crystal, symmetry, case, functional, remark, result, lab value
Pb2I3Br, P-3m1, on the lattice of Ba2I3Br, MN12-SX, -, calculated VBM–CBM gap 2.00 eV, -
GeSiC, I-4m2, -1.5% isotropic strain within the (001) plane, MACE-MPA-0 (machine-learned potential), doubtful: it relaxed to a cell whose proportions differ from the given one's by over 8%, "strain energy per atom 3.335 meV per atom; average in-plane normal stress (+ tensile, − compressive) -2.599 GPa", -
KYHfTiO6, F-43m, at 2 GPa, GW (G₀W₀@HSE06), -, calculated VBM–CBM gap 4.34 eV, -
Sc6Ru3Pt2, Immm, -, DFT (PBEsol), -, volume 17.5 A^3/atom, -
Y3NiZn2Al3, P-62m, -, DFT (PBEsol), -, E_f -0.55 eV per atom, -
CaK2I4, C2/m, -, DFT (PBEsol), without LO-TO splitting, highest optical phonon frequency at Γ 182 cm^-1, -
C14H10N4O4, P-1, at 1 GPa, HISS, -, calculated VBM–CBM gap 4.65 eV, -
RhN2, Pnnm, -, DFT (r2SCAN), -, volume 9.2 A^3/atom, -
Ti2CuAl, Pmmm, -, DFT-LDA, -, electronic density of states near the Fermi level (within about 0.2 eV) 0.901 states/eV per atom, -
C26H20N2O4S4, C2/c, -, SCAN+rVV10, doubtful: the cell isn't fully relaxed, calculated lowest direct band-gap energy E_dir 1.385 eV, -
PtRhNiAl3, P4mm, +1.2% uniaxial strain along [110], r²SCAN+rVV10, -, calculated VBM–CBM gap 0.00 eV, -
Ti5RuFe4, P4/mmm, -, SCAN, -, electronic density of states near the Fermi level (within about 0.2 eV) 0.188 states/eV per atom, -
TiWAs2, Pmc21, -, PET-OMat-S (machine-learned potential), -, bulk modulus B_0 142 GPa, -
theta-Al2O3, -, +2.4% [100] uniaxial strain, hybrid DFT (HSE06), -, calculated VBM–CBM gap 6.52 eV, "unstrained Al2O3 (θ, C2/m): band gap = 7.4 eV"
BaLaTi2O6, P4/mmm, -, MACE-MPA-0 (machine-learned potential), -, volume 12.8 A^3/atom, -
CoPtNi3Al3, Amm2, "ε_biax = +1.5% in the (010) plane, all other strains zero", BEEF-vdW, -, electronic density of states near the Fermi level (within about 0.2 eV) 0.637 states/eV per atom, -